crystal	case	functional	remark	result
clean (10-10) surface of GaN	O atom (bonded to O, and to N of the surface) of intact adsorbed O3, 1.01 nm⁻² coverage	r2SCAN ΔSCF on r2SCAN+rVV10 geometries	not checked against measurements; at best metastable, as a reacted form is lower	O 1s XPS shift, initial-state part (ref. O bonded to O in O3 gas) -0.87 eV
SiO2(101) (α-cristobalite, single SiOH: 4.9 nm⁻²)	O atom (in C10H10O3Y; bonded to 2 O) of the adsorbed product of the step O-Y(C5H5)2* + O3 → O-Y(C5H5)(C5H5O3)* (earlier: YCp3 binds at O-H and loses Cp as CpH), 0.61 nm⁻² coverage	r2SCAN ΔSCF on r2SCAN+rVV10 geometries	its lab check passed, but had no case like this; the product may have lower forms	initial-state component of the O 1s binding energy shift with respect to the substrate line 2.66 eV
SiO2/Si(001) interface	O atom (bonded to 2 Si at 1.63 Å with an angle of 144°; 3.1 Å from the defect's centre; 1.0 Å into the Si from the interface) at a Si dangling bond (backed by three Si, a model of the Pb1 centre) with B in place of the Si (charge -1; spin moment 1 μB; 1.0 Å into the Si from the interface) in a stack	PBEsol ΔSCF on HSE06 geometries	atoms' shifts narrowly missed their lab check; one small model of the interface	initial-state component of the O 1s CLS vs. the same atom in the defect-free cell -0.65 eV; core-hole screening contribution to the O 1s shift with respect to the same atom in the absence of the defect -0.06 eV
amorphous Al2O3 on amorphous In3GaZn2O8	O atom (bonded to 1 W at 1.78 Å and 1 Zn at 2.15 Å with an angle of 102°; bonded to the added W; 6.3 Å into the amorphous In3GaZn2O8 from the other interface) at W on In's site with added H (charge +3; spin moment 1 μB; 7.0 Å into the amorphous In3GaZn2O8 from the interface) in a stack	PBEsol ΔSCF on HSE06 geometries	atoms' shifts narrowly missed their lab check; one small model of the interface; includes a wider rearrangement of the stack	initial-state component of the O 1s CLS vs. the same atom in the defect-free cell 2.16 eV; core-hole screening contribution to the O 1s shift with respect to the same atom in the absence of the defect -0.45 eV
clean (100) surface of TiN	O atom (in C4H10O3P; bonded to H and P) of reacted BuPO3H2 (split into C4H10O3P (on Ti) and H (on Ti)), 0.56 nm⁻² coverage	r2SCAN ΔSCF on r2SCAN+rVV10 geometries	not checked against measurements; other products may be lower	initial-state part of the O 1s shift (relative to O bonded to H and P in gaseous BuPO3H2, after adding the adsorbate-free surface's work function) -1.73 eV
β-Si3N4(0001) slab terminated by 6.0 NH2 and 6.0 NH per square nanometer of surface	O atom (in a molecule with no bond to the surface; bonded to C; accepting an H bond from N, accepting an H bond from O) of intact adsorbed 2,2,6,6-tetramethyl-3,5-heptanedione (enol), 0.67 nm⁻² coverage	r2SCAN ΔSCF on r2SCAN+rVV10 geometries	not checked against measurements	initial-state part of the O 1s shift (relative to O bonded to C in gaseous Hthd) 0.13 eV
pristine (0001) facet of hexagonal-phase La2O3	O atom (bonded to C, and to 2 La of the surface) of intact adsorbed HCOOH, 0.83 nm⁻² coverage	r2SCAN ΔSCF on r2SCAN+rVV10 geometries	its lab check passed, but had no case like this; the substrate's O line converged slowly; at best metastable, as a reacted form is lower; a bond of the surface opens	initial-state component of the O 1s binding energy shift with respect to the substrate line 0.77 eV
amorphous HfO2 film on amorphous Al2O3	O atom (bonded to 4 Hf at 2.06 to 2.51 Å; 2.6 Å from the defect's centre; 4.3 Å into the amorphous HfO2 from the interface) at an O vacancy (charge -2; spin moment 2 μB; 5.1 Å into the amorphous HfO2 from the interface) in a stack	PBEsol ΔSCF on HSE06 geometries	atoms' shifts narrowly missed their lab check; one small model of the interface; includes a wider rearrangement of the stack	O 1s ΔBE (initial-state part, ref. mean BE inside a-HfO2 without the defect) -0.19 eV; final-state contribution to the O 1s core-level shift relative to the mean line inside defect-free amorphous HfO2 -0.14 eV